First-principles data

SnPbSSe (R$\bar{3}$m) was studied in DFT-LDA (remark: doubtful: it includes the strain energy of another functional's geometry), where its formation energy per atom equals -0.47 eV per atom.